Relaxed structures from a DFT study of the reaction Ge-O-H* + SiH3(NiPr2) → Ge-O-SiH3* + HNiPr2 (next cycle's ligand exchange; following O-H* + GeCl4 → O-GeCl3* + HCl and then O-GeCl3* + H2O → O-GeCl2(OH)* + HCl and then O-GeCl2(OH)* + H2O → O-GeCl(OH)2* + HCl and then O-GeCl(OH)2* + H2O → O-Ge(OH)3* + HCl; the grafted Ge is bonded to one O of the surface) on α-cristobalite SiO2(101) with 4.9 single silanols per nm²

They can include metastable forms, forms that only their symmetry keeps from distorting, and reference structures, such as a clean host or a free molecule. Many lattices were held, and may come from another functional. Learned potentials proposed many of the starting structures, and made any amorphous part.

A slab (6 C, 1 Ge, 35 H, 1 N, 67 O and 33 Si atoms), relaxed in r2SCAN+rVV10 with the first 40 atoms held:
143
Lattice="12.8567 0 0 -2.0524 12.6918 0 0 0 27.5" pbc="T T F"
H 7.08 2.814 6
H 3.353 5.987 6
H -0.375 9.16 6
H 8.755 12.333 6
H 1.73 0.184 6.474
H 10.859 3.357 6.474
H 7.132 6.53 6.474
H 3.405 9.703 6.474
O 5.86 1.102 7.332
O 2.133 4.275 7.332
O 11.262 7.448 7.332
O 7.535 10.621 7.332
Si 6.589 2.542 7.355
Si 2.862 5.715 7.355
Si -0.866 8.888 7.355
Si 8.264 12.061 7.355
Si 2.254 0.294 7.843
O 9.266 0.518 7.774
Si 11.383 3.467 7.843
O 5.539 3.691 7.774
Si 7.656 6.64 7.843
O 1.812 6.864 7.774
Si 3.929 9.813 7.843
O 10.942 10.037 7.774
O 0 2.816 7.898
O 9.129 5.989 7.898
O 5.402 9.162 7.898
O 1.675 12.335 7.898
Si 5.232 0.017 8.345
O 2.383 1.84 8.29
Si 1.505 3.19 8.345
O 11.512 5.013 8.29
Si 10.634 6.363 8.345
O 7.785 8.186 8.29
Si 6.907 9.536 8.345
O 4.058 11.358 8.29
O 7.806 2.577 8.414
O 4.078 5.75 8.414
O 0.351 8.923 8.414
O 9.48 12.096 8.414
Si 5.384 4.898 8.848
Si 1.648 8.064 8.849
Si 10.774 11.238 8.842
Si 9.106 1.717 8.85
O 10.409 2.674 8.867
O 6.683 5.854 8.863
O 2.95 9.02 8.868
O -0.773 12.188 8.87
O 5.208 0.614 9.843
O 1.558 3.792 9.847
O 10.672 7.017 9.819
O 6.941 10.199 9.818
O 8.916 1.126 10.34
O 1.442 7.454 10.331
O 10.523 10.642 10.318
O 5.242 4.344 10.358
O 5.534 8.538 11.241
Si 0.964 3.548 11.326
O 9.378 5.284 11.274
Si 10.082 6.74 11.291
Si 6.337 9.946 11.29
Si 4.698 0.438 11.361
O 0.205 2.124 11.359
O 1.866 11.724 11.547
O 3.694 1.654 11.725
O -0.072 4.74 11.666
O 9.02 7.89 11.677
O 5.32 11.121 11.707
Si 9.502 1.288 11.84
Si 2.021 7.632 11.83
O -0.233 10.12 11.804
Si -1.706 10.781 11.798
Si 5.804 4.577 11.86
O 10.978 0.643 11.96
O 3.498 6.991 11.95
O 7.261 3.916 12.069
O 9.637 2.848 12.245
O 2.167 9.195 12.215
O -1.536 12.33 12.232
O 5.929 6.139 12.258
Si 5.003 7.459 12.323
O 5.96 0.541 12.35
Si 12.5 0.993 12.374
O 2.137 3.612 12.446
Si 8.813 4.231 12.371
O 11.284 6.794 12.372
O 7.542 9.921 12.372
Si 1.228 10.501 12.386
Si 3.507 2.837 12.816
O 4.763 3.843 12.845
Si -0.284 5.907 12.768
O 1.021 6.861 12.846
Si 8.855 9.066 12.785
O 10.164 10.017 12.826
O 8.524 0.514 12.861
Si 5.128 12.271 12.85
O 5.145 8.074 13.827
O -0.239 1.535 13.905
O 8.97 4.841 13.872
H 4.83 8.977 13.967
O 1.1 10.796 13.962
H 9.869 5.056 14.157
O -0.66 5.248 14.213
O 3.358 2.259 14.331
O 8.695 8.473 14.285
O 4.805 11.699 14.297
H -0.209 4.43 14.448
H 7.936 7.897 14.428
H 7.873 11.745 14.399
H 0.304 0.976 14.489
H 4.097 1.689 14.646
H 6.801 1.718 14.69
H 3.433 12.319 14.859
H 2.243 1.162 15.046
H 9.195 1.353 15.17
H 7.633 3.18 15.215
O 4.701 0.117 15.287
Ge 1.167 11.864 15.34
H 10.86 0.21 15.365
O 1.884 0.312 15.393
C 8.334 11.919 15.374
H 5.575 12.254 15.415
C 7.29 2.196 15.541
H 9.122 11.174 15.507
H 6.322 10.024 15.662
C 8.504 1.411 16.012
H 6.549 2.341 16.33
N 6.102 12.651 16.318
H 1.095 9.903 16.475
C 7.324 11.746 16.496
C 6.86 10.298 16.572
H 7.736 9.653 16.654
O 1.046 10.827 16.745
H 9.462 3.096 16.909
C 9.193 2.075 17.19
H 6.218 10.098 17.434
H 4.078 11.266 17.384
H 10.108 1.559 17.486
H 7.782 12.03 17.45
Si 4.938 12.414 17.706
H 6.207 0.949 17.908
H 8.53 2.141 18.059
H 5.776 12.145 18.896

A slab (6 C, 1 Ge, 35 H, 1 N, 67 O and 33 Si atoms), relaxed in r2SCAN+rVV10 with the first 40 atoms held:
143
Lattice="12.8567 0 0 -2.0524 12.6918 0 0 0 27.5" pbc="T T F"
H 7.08 2.814 6
H 3.353 5.987 6
H -0.375 9.16 6
H 8.755 12.333 6
H 1.73 0.184 6.474
H 10.859 3.357 6.474
H 7.132 6.53 6.474
H 3.405 9.703 6.474
O 5.86 1.102 7.332
O 2.133 4.275 7.332
O 11.262 7.448 7.332
O 7.535 10.621 7.332
Si 6.589 2.542 7.355
Si 2.862 5.715 7.355
Si -0.866 8.888 7.355
Si 8.264 12.061 7.355
Si 2.254 0.294 7.843
O 9.266 0.518 7.774
Si 11.383 3.467 7.843
O 5.539 3.691 7.774
Si 7.656 6.64 7.843
O 1.812 6.864 7.774
Si 3.929 9.813 7.843
O 10.942 10.037 7.774
O 0 2.816 7.898
O 9.129 5.989 7.898
O 5.402 9.162 7.898
O 1.675 12.335 7.898
Si 5.232 0.017 8.345
O 2.383 1.84 8.29
Si 1.505 3.19 8.345
O 11.512 5.013 8.29
Si 10.634 6.363 8.345
O 7.785 8.186 8.29
Si 6.907 9.536 8.345
O 4.058 11.358 8.29
O 7.806 2.577 8.414
O 4.078 5.75 8.414
O 0.351 8.923 8.414
O 9.48 12.096 8.414
Si 5.382 4.898 8.843
Si 10.777 11.238 8.846
Si 9.105 1.717 8.856
O 10.409 2.672 8.868
O 6.684 5.851 8.867
Si 1.649 8.064 8.851
O 2.953 9.019 8.868
O -0.774 12.192 8.869
O 5.243 0.665 9.828
O 1.543 3.786 9.848
O 10.649 7 9.83
O 6.958 10.174 9.823
O 5.2 4.334 10.341
O 1.439 7.474 10.34
O 10.548 10.645 10.328
O 8.905 1.135 10.353
O 5.498 8.512 11.236
O 1.789 11.655 11.219
Si 4.613 0.387 11.285
O 0.072 2.143 11.297
Si 0.894 3.536 11.303
O 9.318 5.289 11.294
Si 10.039 6.74 11.301
Si 6.316 9.91 11.273
O -0.097 4.762 11.642
O 5.293 11.111 11.612
O 3.596 1.579 11.692
O 8.994 7.91 11.678
Si 11.091 10.816 11.839
Si 9.422 1.3 11.881
Si 5.739 4.552 11.85
Si 1.976 7.657 11.856
O 3.45 7.025 12.02
O -0.293 10.163 11.97
O 10.888 0.648 12.066
O 7.193 3.894 12.053
O 2.101 9.223 12.247
O -1.616 12.374 12.243
O 9.555 2.855 12.291
O 5.853 6.105 12.271
Si 1.229 10.582 12.299
O 5.791 0.399 12.392
Si 12.427 1.042 12.379
O 2.053 3.527 12.44
Si 8.733 4.244 12.391
O 11.236 6.783 12.389
Si 4.974 7.457 12.351
O 7.471 9.902 12.398
Si 3.436 2.772 12.775
O 4.685 3.784 12.802
Si -0.325 5.901 12.772
Si 8.801 9.066 12.809
O 10.083 10.051 12.834
Si 5.049 12.216 12.763
O 8.378 0.523 12.852
O 0.961 6.884 12.854
O 1.412 11.261 13.742
O 5.19 8.068 13.842
O -0.206 1.684 13.854
O 8.828 4.875 13.882
H 4.966 8.992 14.012
H 9.706 5.091 14.221
O -0.67 5.21 14.204
O 4.803 11.426 14.16
O 3.346 2.185 14.304
O 8.658 8.463 14.298
H -0.299 4.337 14.379
H 0.189 1.098 14.52
H 6.479 2.126 14.452
H 7.838 8 14.504
H 4.172 2.265 14.801
H 4.104 11.727 14.764
H 2.29 1.075 15.07
H 10.455 0.742 15.202
H 6.416 3.703 15.248
O 1.823 0.284 15.424
H 7.88 0.457 15.362
C 6.515 2.63 15.425
Ge 0.907 11.651 15.36
H 8.635 2.73 15.545
H 0.348 9.462 15.748
H 7.179 11.239 15.715
H 5.674 2.286 16.043
O 2.464 12.109 16.061
C 7.815 2.317 16.156
O 0.143 10.306 16.165
N 7.925 0.861 16.295
C 10.441 0.94 16.28
H 10.521 2.021 16.422
H 11.331 0.479 16.719
C 7.126 11.531 16.77
C 9.171 0.356 16.899
H 6.218 11.098 17.195
H 7.992 11.102 17.278
H 7.684 4.073 17.4
C 7.844 2.998 17.515
Si 2.803 12.297 17.68
H 9.143 0.614 17.966
H 5.076 1.034 17.987
H 8.802 2.858 18.021
H 3.988 11.49 18.026
H 7.057 2.594 18.158
H 1.626 11.821 18.449

A slab (6 C, 1 Ge, 35 H, 1 N, 67 O and 33 Si atoms), relaxed in r2SCAN+rVV10 with the first 40 atoms held:
143
Lattice="12.8567 0 0 -2.0524 12.6918 0 0 0 27.5" pbc="T T F"
H 7.08 2.814 6
H 3.353 5.987 6
H -0.375 9.16 6
H 8.755 12.333 6
H 1.73 0.184 6.474
H 10.859 3.357 6.474
H 7.132 6.53 6.474
H 3.405 9.703 6.474
O 5.86 1.102 7.332
O 2.133 4.275 7.332
O 11.262 7.448 7.332
O 7.535 10.621 7.332
Si 6.589 2.542 7.355
Si 2.862 5.715 7.355
Si -0.866 8.888 7.355
Si 8.264 12.061 7.355
Si 2.254 0.294 7.843
O 9.266 0.518 7.774
Si 11.383 3.467 7.843
O 5.539 3.691 7.774
Si 7.656 6.64 7.843
O 1.812 6.864 7.774
Si 3.929 9.813 7.843
O 10.942 10.037 7.774
O 0 2.816 7.898
O 9.129 5.989 7.898
O 5.402 9.162 7.898
O 1.675 12.335 7.898
Si 5.232 0.017 8.345
O 2.383 1.84 8.29
Si 1.505 3.19 8.345
O 11.512 5.013 8.29
Si 10.634 6.363 8.345
O 7.785 8.186 8.29
Si 6.907 9.536 8.345
O 4.058 11.358 8.29
O 7.806 2.577 8.414
O 4.078 5.75 8.414
O 0.351 8.923 8.414
O 9.48 12.096 8.414
Si 9.104 1.72 8.85
Si 5.382 4.895 8.844
Si 10.775 11.239 8.844
O 10.409 2.672 8.865
O 6.68 5.854 8.864
Si 1.65 8.063 8.857
O 2.954 9.02 8.867
O -0.773 12.187 8.871
O 5.23 0.632 9.843
O 1.553 3.809 9.833
O 10.69 7.015 9.819
O 6.927 10.18 9.825
O 8.887 1.152 10.344
O 5.222 4.303 10.334
O 10.527 10.651 10.331
O 1.461 7.482 10.355
O 9.283 5.307 11.21
Si 4.633 0.386 11.325
O 0.156 2.111 11.27
Si 0.928 3.533 11.292
Si 10.05 6.731 11.265
O 5.507 8.529 11.277
Si 6.298 9.942 11.289
O 1.811 11.65 11.331
O -0.114 4.725 11.624
O 9.018 7.919 11.623
O 3.609 1.577 11.708
O 5.299 11.148 11.663
Si 9.452 1.337 11.85
Si 5.742 4.536 11.847
Si 11.081 10.819 11.834
Si 1.967 7.652 11.887
O 10.915 0.677 11.971
O -0.31 10.165 11.969
O 7.211 3.91 12.091
O 3.448 7.041 12.08
O 9.604 2.899 12.247
O 5.864 6.102 12.213
Si 8.76 4.271 12.348
O 2.066 9.21 12.302
O -1.635 12.362 12.286
O 5.827 0.42 12.413
Si 12.435 1.059 12.363
O 2.092 3.57 12.411
O 11.215 6.742 12.388
Si 4.982 7.449 12.368
O 7.495 9.935 12.38
Si 1.204 10.573 12.376
Si 3.439 2.755 12.813
O 4.694 3.779 12.807
Si -0.337 5.856 12.76
O 0.944 6.84 12.847
Si 8.784 9.045 12.759
Si 5.111 12.285 12.81
O 8.435 0.587 12.851
O 10.083 10.029 12.856
O 12.564 1.713 13.839
O 8.97 4.969 13.811
O 5.114 8.053 13.87
O 1.301 11.202 13.861
H 9.876 4.93 14.155
O -0.703 5.139 14.178
H 5.997 8.298 14.175
O 8.459 8.35 14.191
O 3.308 2.147 14.299
H -0.354 4.249 14.319
H 8.747 7.437 14.314
O 4.993 11.654 14.293
H 6.253 2.401 14.385
H 0.269 1.198 14.46
H 4.2 11.151 14.506
H 11.131 10.2 14.561
H 2.917 4.804 14.831
H 2.305 0.972 14.859
H 3.796 2.611 15.113
H 5.408 4.613 15.098
H 3.76 6.33 15.107
O 1.622 0.323 15.187
Ge 0.193 11.38 15.226
C 6.735 2.582 15.35
H 7.189 3.574 15.331
O -1.078 10.185 15.282
H 7.542 1.852 15.456
H 4.908 0.589 15.637
C 3.491 5.376 15.564
C 4.768 4.656 15.983
N 4.507 3.225 16.352
H 2.839 5.591 16.413
C 5.752 2.385 16.496
C 5.359 0.915 16.579
H 6.25 0.307 16.747
H 5.713 6.443 16.731
O 1.163 11.094 16.658
C 5.503 5.425 17.072
H 0.815 10.336 17.142
H 6.454 4.955 17.333
H 4.657 0.693 17.387
H 2.488 1.836 17.408
H 6.253 2.664 17.436
Si 3.405 2.952 17.72
H 2.608 4.168 17.98
H 4.896 5.501 17.981
H 4.187 2.629 18.94

A slab (6 C, 1 Ge, 35 H, 1 N, 67 O and 33 Si atoms), relaxed in r2SCAN+rVV10 with the first 40 atoms held:
143
Lattice="12.8567 0 0 -2.0524 12.6918 0 0 0 27.5" pbc="T T F"
H 7.08 2.814 6
H 3.353 5.987 6
H -0.375 9.16 6
H 8.755 12.333 6
H 1.73 0.184 6.474
H 10.859 3.357 6.474
H 7.132 6.53 6.474
H 3.405 9.703 6.474
O 5.86 1.102 7.332
O 2.133 4.275 7.332
O 11.262 7.448 7.332
O 7.535 10.621 7.332
Si 6.589 2.542 7.355
Si 2.862 5.715 7.355
Si -0.866 8.888 7.355
Si 8.264 12.061 7.355
Si 2.254 0.294 7.843
O 9.266 0.518 7.774
Si 11.383 3.467 7.843
O 5.539 3.691 7.774
Si 7.656 6.64 7.843
O 1.812 6.864 7.774
Si 3.929 9.813 7.843
O 10.942 10.037 7.774
O 0 2.816 7.898
O 9.129 5.989 7.898
O 5.402 9.162 7.898
O 1.675 12.335 7.898
Si 5.232 0.017 8.345
O 2.383 1.84 8.29
Si 1.505 3.19 8.345
O 11.512 5.013 8.29
Si 10.634 6.363 8.345
O 7.785 8.186 8.29
Si 6.907 9.536 8.345
O 4.058 11.358 8.29
O 7.806 2.577 8.414
O 4.078 5.75 8.414
O 0.351 8.923 8.414
O 9.48 12.096 8.414
Si 5.383 4.896 8.842
Si 10.775 11.239 8.846
Si 9.103 1.719 8.851
O 10.409 2.671 8.865
O 6.68 5.855 8.864
Si 1.65 8.064 8.856
O 2.954 9.019 8.867
O -0.773 12.187 8.871
O 5.226 0.642 9.841
O 1.55 3.812 9.831
O 10.686 7.013 9.82
O 6.932 10.169 9.829
O 8.885 1.147 10.343
O 5.228 4.298 10.33
O 10.531 10.653 10.334
O 1.457 7.484 10.354
O 9.274 5.313 11.218
Si 4.637 0.378 11.324
O 0.147 2.109 11.257
Si 0.919 3.53 11.285
Si 10.049 6.734 11.269
O 5.505 8.537 11.305
Si 6.306 9.943 11.296
O 1.827 11.637 11.303
O -0.119 4.721 11.626
O 9.025 7.928 11.631
O 5.315 11.161 11.648
O 3.603 1.553 11.739
Si 9.45 1.334 11.849
Si 5.747 4.537 11.841
Si 11.087 10.822 11.837
Si 1.966 7.649 11.885
O 10.913 0.669 11.971
O -0.302 10.171 11.966
O 7.211 3.905 12.1
O 3.446 7.03 12.067
O 9.608 2.897 12.235
O 5.867 6.103 12.204
O 2.068 9.205 12.305
O -1.629 12.367 12.284
O 5.83 0.415 12.413
Si 12.432 1.059 12.357
O 2.088 3.559 12.399
Si 8.762 4.267 12.351
O 11.214 6.738 12.391
Si 4.975 7.442 12.378
O 7.503 9.941 12.388
Si 1.215 10.574 12.362
Si 3.439 2.759 12.81
O 4.692 3.783 12.794
Si -0.338 5.853 12.762
O 0.944 6.835 12.843
Si 8.794 9.055 12.769
Si 5.113 12.282 12.807
O 8.433 0.592 12.858
O 10.091 10.039 12.862
O 12.562 1.72 13.829
O 8.975 4.948 13.821
O 1.33 11.238 13.831
O 5.082 8.011 13.894
H 9.882 4.914 14.162
O -0.701 5.137 14.181
H 5.95 8.297 14.205
O 8.47 8.363 14.203
O 3.317 2.21 14.326
H -0.341 4.252 14.327
H 8.781 7.461 14.339
O 4.992 11.624 14.279
H 0.28 1.214 14.447
H 2.853 4.903 14.421
H 4.153 11.225 14.531
H 11.167 10.316 14.661
H 6.054 3.195 14.777
H 2.306 1.051 14.913
H 3.765 2.785 15.064
H 5.199 5.27 15.101
H 3.04 6.497 15.138
O 1.627 0.379 15.194
Ge 0.268 11.456 15.216
C 3.084 5.426 15.349
O -0.996 10.259 15.334
H 5.18 1.015 15.671
H 6.936 1.15 15.757
C 5.946 3.052 15.86
C 4.465 5.079 15.894
C 6 1.558 16.145
H 2.301 5.2 16.078
H 8.043 3.267 16.249
N 4.594 3.613 16.201
H 7.193 4.804 16.254
C 7.112 3.756 16.546
O 1.395 11.228 16.537
H 4.825 7.029 16.734
C 4.779 5.993 17.079
H 5.981 1.348 17.221
H 0.968 11.316 17.395
H 3.435 1.635 17.525
H 7.027 3.694 17.635
H 5.726 5.749 17.562
Si 3.844 3.048 17.688
H 3.986 5.937 17.832
H 2.635 3.866 17.919
H 4.726 3.152 18.88

A slab (6 C, 1 Ge, 35 H, 1 N, 67 O and 33 Si atoms), relaxed in r2SCAN+rVV10 with the first 40 atoms held:
143
Lattice="12.8567 0 0 -2.0524 12.6918 0 0 0 27.5" pbc="T T F"
H 7.08 2.814 6
H 3.353 5.987 6
H -0.375 9.16 6
H 8.755 12.333 6
H 1.73 0.184 6.474
H 10.859 3.357 6.474
H 7.132 6.53 6.474
H 3.405 9.703 6.474
O 5.86 1.102 7.332
O 2.133 4.275 7.332
O 11.262 7.448 7.332
O 7.535 10.621 7.332
Si 6.589 2.542 7.355
Si 2.862 5.715 7.355
Si -0.866 8.888 7.355
Si 8.264 12.061 7.355
Si 2.254 0.294 7.843
O 9.266 0.518 7.774
Si 11.383 3.467 7.843
O 5.539 3.691 7.774
Si 7.656 6.64 7.843
O 1.812 6.864 7.774
Si 3.929 9.813 7.843
O 10.942 10.037 7.774
O 0 2.816 7.898
O 9.129 5.989 7.898
O 5.402 9.162 7.898
O 1.675 12.335 7.898
Si 5.232 0.017 8.345
O 2.383 1.84 8.29
Si 1.505 3.19 8.345
O 11.512 5.013 8.29
Si 10.634 6.363 8.345
O 7.785 8.186 8.29
Si 6.907 9.536 8.345
O 4.058 11.358 8.29
O 7.806 2.577 8.414
O 4.078 5.75 8.414
O 0.351 8.923 8.414
O 9.48 12.096 8.414
Si 5.383 4.896 8.845
Si 10.774 11.239 8.847
Si 9.102 1.718 8.852
O 10.409 2.671 8.866
O 6.681 5.854 8.864
Si 1.65 8.065 8.858
O 2.955 9.019 8.866
O -0.773 12.186 8.871
O 5.234 0.622 9.848
O 1.545 3.803 9.836
O 10.676 7.004 9.825
O 6.962 10.189 9.815
O 8.873 1.15 10.345
O 5.227 4.319 10.342
O 10.514 10.662 10.337
O 1.459 7.501 10.362
O 9.261 5.313 11.242
O 5.478 8.541 11.206
Si 4.624 0.39 11.329
O 0.108 2.12 11.264
Si 0.898 3.533 11.287
Si 10.035 6.735 11.274
Si 6.288 9.943 11.251
O 1.768 11.673 11.331
O -0.129 4.739 11.612
O 9.008 7.932 11.624
O 5.284 11.155 11.582
O 3.627 1.612 11.691
Si 11.048 10.834 11.848
Si 9.408 1.33 11.863
Si 5.725 4.574 11.86
Si 1.943 7.685 11.9
O 10.874 0.676 11.998
O -0.345 10.179 11.984
O 7.182 3.94 12.141
O 3.433 7.095 12.107
O 5.85 6.147 12.207
O 9.558 2.892 12.259
Si 4.973 7.495 12.34
O 2.028 9.242 12.326
O -1.671 12.379 12.3
O 5.807 0.398 12.431
Si 12.395 1.074 12.37
O 2.055 3.556 12.414
Si 8.74 4.276 12.381
O 11.199 6.749 12.398
O 7.45 9.927 12.378
Si 1.164 10.607 12.392
Si 3.428 2.781 12.797
O 4.655 3.841 12.813
Si -0.349 5.862 12.759
O 0.927 6.852 12.848
Si 8.754 9.057 12.758
Si 5.083 12.233 12.78
O 8.381 0.575 12.855
O 10.039 10.051 12.864
O 12.529 1.745 13.837
O 5.174 8.184 13.81
O 8.968 4.949 13.851
O 1.248 11.26 13.862
H 9.881 4.92 14.178
O -0.705 5.129 14.171
H 6.08 8.175 14.153
O 8.394 8.357 14.183
H 4.883 10.497 14.16
O 4.933 11.461 14.196
O 3.343 2.18 14.291
H -0.371 4.23 14.29
H 8.774 7.489 14.362
H 0.256 1.249 14.458
H 11.137 10.399 14.746
H 2.281 1.109 14.903
H 6.286 3.058 14.894
H 3.898 2.705 15.016
H 5.741 5.457 14.994
H 3.319 5.408 15.103
O 1.592 0.46 15.219
Ge 0.228 11.538 15.278
H 5.326 0.83 15.405
O -1.042 10.354 15.435
H 7.054 0.924 15.743
Si 4.574 5.115 15.832
C 6.061 2.81 15.94
C 6.074 1.293 16.053
H 2.018 3.317 16.227
N 4.689 3.383 16.161
H 8.135 3.107 16.417
H 2.167 11.095 16.366
H 7.15 4.53 16.734
O 1.302 11.41 16.652
C 7.162 3.438 16.792
H 5.908 0.953 17.079
H 3.779 1.745 17.083
H 4.61 5.936 17.07
C 2.461 3.412 17.222
C 3.867 2.822 17.276
H 2.454 4.469 17.507
H 7.091 3.149 17.842
H 1.819 2.88 17.927
C 4.465 3.012 18.666
H 5.391 2.452 18.797
H 4.668 4.068 18.866
H 3.756 2.655 19.417

A slab (6 C, 1 Ge, 35 H, 1 N, 67 O and 33 Si atoms), relaxed in r2SCAN+rVV10 with the first 40 atoms held:
143
Lattice="12.8567 0 0 -2.0524 12.6918 0 0 0 27.5" pbc="T T F"
H 7.08 2.814 6
H 3.353 5.987 6
H -0.375 9.16 6
H 8.755 12.333 6
H 1.73 0.184 6.474
H 10.859 3.357 6.474
H 7.132 6.53 6.474
H 3.405 9.703 6.474
O 5.86 1.102 7.332
O 2.133 4.275 7.332
O 11.262 7.448 7.332
O 7.535 10.621 7.332
Si 6.589 2.542 7.355
Si 2.862 5.715 7.355
Si -0.866 8.888 7.355
Si 8.264 12.061 7.355
Si 2.254 0.294 7.843
O 9.266 0.518 7.774
Si 11.383 3.467 7.843
O 5.539 3.691 7.774
Si 7.656 6.64 7.843
O 1.812 6.864 7.774
Si 3.929 9.813 7.843
O 10.942 10.037 7.774
O 0 2.816 7.898
O 9.129 5.989 7.898
O 5.402 9.162 7.898
O 1.675 12.335 7.898
Si 5.232 0.017 8.345
O 2.383 1.84 8.29
Si 1.505 3.19 8.345
O 11.512 5.013 8.29
Si 10.634 6.363 8.345
O 7.785 8.186 8.29
Si 6.907 9.536 8.345
O 4.058 11.358 8.29
O 7.806 2.577 8.414
O 4.078 5.75 8.414
O 0.351 8.923 8.414
O 9.48 12.096 8.414
Si 9.107 1.721 8.845
Si 5.383 4.895 8.843
Si 10.775 11.236 8.848
O 10.411 2.674 8.866
O 6.68 5.855 8.863
Si 1.651 8.063 8.854
O 2.951 9.024 8.866
O -0.774 12.189 8.871
O 5.206 0.618 9.846
O 1.542 3.794 9.845
O 10.7 7.033 9.808
O 6.908 10.193 9.827
O 8.908 1.148 10.338
O 5.242 4.287 10.33
O 1.478 7.454 10.341
O 10.525 10.644 10.328
O 9.317 5.312 11.19
Si 10.055 6.75 11.25
Si 4.635 0.446 11.345
Si 0.943 3.568 11.325
O 5.475 8.576 11.285
Si 6.291 9.969 11.303
O 0.202 2.134 11.381
O 1.778 11.743 11.487
O 8.994 7.914 11.597
O 3.656 1.682 11.707
O -0.099 4.76 11.651
O 5.309 11.18 11.719
Si 9.499 1.351 11.83
Si 5.798 4.566 11.825
Si 11.103 10.78 11.831
Si 2.003 7.661 11.862
O -0.284 10.123 11.897
O 10.956 0.677 11.961
O 7.256 3.918 12.075
O 5.93 6.143 12.12
O 3.472 7.025 12.072
O 9.66 2.912 12.216
O 2.125 9.231 12.21
Si 8.805 4.277 12.331
O -1.59 12.33 12.262
O 5.863 0.517 12.389
Si 12.476 1.012 12.395
O 2.121 3.657 12.437
O 11.217 6.784 12.374
Si 5.004 7.45 12.354
O 7.498 9.943 12.387
Si 1.197 10.537 12.4
Si 8.791 9.042 12.741
O 8.478 0.621 12.842
Si 3.484 2.868 12.802
O 4.752 3.862 12.826
Si -0.326 5.921 12.759
O 0.961 6.893 12.839
O 10.094 9.998 12.831
Si 5.119 12.359 12.817
O 9.021 4.965 13.796
O 12.581 1.553 13.924
O 5.165 7.99 13.874
O 1.174 10.907 13.96
H 9.93 4.935 14.133
O -0.716 5.253 14.197
H 6.068 8.14 14.183
O 8.448 8.317 14.162
O 3.316 2.296 14.315
H 8.756 7.406 14.264
O 4.849 11.836 14.321
H 0.271 1 14.513
H -0.204 4.491 14.489
H 8.698 11.975 14.594
H 4.057 1.762 14.678
H 2.186 1.216 15.028
H 5.62 11.931 15.001
H 3.36 12.459 15.034
H 9.777 1.475 15.067
H 7.12 10.198 15.28
O 4.619 0.211 15.425
O 1.816 0.37 15.377
Ge 1.104 11.918 15.365
Si 10.17 0.171 15.624
H 7.251 1.466 15.805
H 4.791 10.011 16.133
N 6.695 11.995 16.209
C 6.908 10.508 16.311
H 11.186 0.411 16.685
H 5.832 8.691 16.651
O 0.916 10.801 16.695
C 7.57 1.386 16.847
C 5.655 9.764 16.753
H 9.039 10.564 16.791
H 8.435 2.041 16.991
H 8.258 9.014 17.061
C 8.118 10.095 17.147
H 4.88 12.088 17.223
C 5.829 12.636 17.237
H 6.762 1.761 17.478
H 0.533 11.242 17.461
H 5.409 9.953 17.801
H 7.995 10.342 18.204
H 9.437 0.354 18.696
C 6.393 12.586 18.655
H 6.474 11.566 19.032
H 7.789 0.448 19.333

A slab (1 Ge, 20 H, 67 O and 33 Si atoms), relaxed in r2SCAN+rVV10 with the first 40 atoms held:
121
Lattice="12.8567 0 0 -2.0524 12.6918 0 0 0 27.5" pbc="T T F"
H 7.08 2.814 6
H 3.353 5.987 6
H -0.375 9.16 6
H 8.755 12.333 6
H 1.73 0.184 6.474
H 10.859 3.357 6.474
H 7.132 6.53 6.474
H 3.405 9.703 6.474
O 5.86 1.102 7.332
O 2.133 4.275 7.332
O 11.262 7.448 7.332
O 7.535 10.621 7.332
Si 6.589 2.542 7.355
Si 2.862 5.715 7.355
Si -0.866 8.888 7.355
Si 8.264 12.061 7.355
Si 2.254 0.294 7.843
O 9.266 0.518 7.774
Si 11.383 3.467 7.843
O 5.539 3.691 7.774
Si 7.656 6.64 7.843
O 1.812 6.864 7.774
Si 3.929 9.813 7.843
O 10.942 10.037 7.774
O 0 2.816 7.898
O 9.129 5.989 7.898
O 5.402 9.162 7.898
O 1.675 12.335 7.898
Si 5.232 0.017 8.345
O 2.383 1.84 8.29
Si 1.505 3.19 8.345
O 11.512 5.013 8.29
Si 10.634 6.363 8.345
O 7.785 8.186 8.29
Si 6.907 9.536 8.345
O 4.058 11.358 8.29
O 7.806 2.577 8.414
O 4.078 5.75 8.414
O 0.351 8.923 8.414
O 9.48 12.096 8.414
Si 9.11 1.722 8.848
Si 1.646 8.066 8.849
Si 10.772 11.237 8.846
O 10.409 2.679 8.863
Si 5.379 4.892 8.856
O 6.68 5.85 8.865
O 2.955 9.015 8.871
O -0.771 12.183 8.87
O 5.268 0.628 9.843
O 1.557 3.824 9.827
O 10.692 7.017 9.815
O 6.902 10.152 9.844
O 8.956 1.142 10.344
O 1.411 7.491 10.342
O 10.49 10.655 10.323
O 5.2 4.317 10.356
O 0.217 2.051 11.216
O 9.263 5.293 11.168
Si 4.661 0.331 11.309
Si 0.94 3.5 11.278
Si 10.041 6.709 11.251
O 5.552 8.462 11.331
Si 6.328 9.887 11.33
O 1.868 11.577 11.256
O -0.127 4.656 11.649
O 9.004 7.883 11.626
O 3.615 1.498 11.696
O -0.295 10.112 11.812
Si 11.09 10.779 11.818
O 5.318 11.07 11.766
Si 9.493 1.36 11.857
Si 5.715 4.476 11.886
Si 1.938 7.611 11.864
O 3.421 6.994 11.98
O 10.957 0.719 12.077
O 7.205 3.885 12.074
O 9.621 2.923 12.241
Si 8.747 4.276 12.326
O 5.802 6.032 12.323
O 2.055 9.157 12.35
Si 1.188 10.526 12.281
O -1.597 12.321 12.265
O 5.829 0.351 12.427
Si 12.513 1.032 12.355
O 2.109 3.533 12.393
O 11.207 6.696 12.372
Si 4.932 7.39 12.376
O 7.532 9.899 12.408
O 8.439 0.619 12.817
Si 3.415 2.668 12.808
O 4.71 3.642 12.836
Si -0.354 5.811 12.76
O 0.937 6.788 12.832
Si 8.827 9.007 12.78
O 10.123 9.977 12.834
Si 5.152 12.279 12.836
O 1.114 11.209 13.741
O -0.126 1.722 13.816
O 8.948 5.001 13.776
O 4.893 8.029 13.877
H 0.77 1.664 14.18
H 9.838 4.933 14.151
O -0.727 5.135 14.194
O 8.542 8.298 14.212
O 3.058 2.056 14.262
H 8.743 7.355 14.276
H 5.732 8.176 14.329
H -0.354 4.265 14.381
O 5.057 11.798 14.376
H 4.58 10.981 14.631
H 3.668 1.447 14.719
H 3.203 9.24 14.774
H -0.775 9.067 15.214
H 5.568 0.07 15.337
O 3.279 10.042 15.313
Ge 1.917 11.163 15.292
H -1.642 11.308 15.49
O 4.63 0.063 15.608
Si -0.84 10.238 16.126
O 0.692 10.787 16.454
H -1.43 9.848 17.422
